Simulation summary

Q: What does HSE06-D3(BJ)//r²SCAN+rVV10 with a CCSD(T) cluster correction give for the reaction O-H* + SiH2Cl2 → O-SiH2Cl* + HCl (first ligand exchange) on Si(100)-(2×1) fully terminated by H–Si–Si–OH dimers, all oriented the same way along the row (computational cell spanning 1.18 nm^2) (remark: not checked against measurements)?
A: The pre-reaction adsorption energy (negative = energetically favorable) is -0.54 eV, the reaction energy from separated reactants to separated products is -0.54 eV, the reaction energy ΔE from non-interacting reactants to adsorbed products, desorption not included is -0.76 eV and the desorption energy of the gas-phase product is 0.22 eV.

Task: estimate the r²SCAN+rVV10 result for the etch step (*O)3SiF + H2O(g) → (*O)2SiF(OH) + *OH (H2O breaking the Si-O back bond) on amorphous SiO2 with 4.1 OH per nm² (at a site where one Si atom starts bonded to F at 1.59, O at 1.60, O at 1.63, O at 1.63 Å, 1.45 nm² cell) (remark: not checked against measurements; one patch of a glass that a learned potential made; one site of one small amorphous model; the reference surface relaxed to a lower form; the surface is metastable, as it has a lower form).
Answer: adsorption energy of the reactant in the initial state, negative when bound -0.77 eV, product energy with respect to the separated reactants -1.18 eV and best-site reaction energy, ΔE$_{r}$, with the separated reactants as the zero of energy -1.27 eV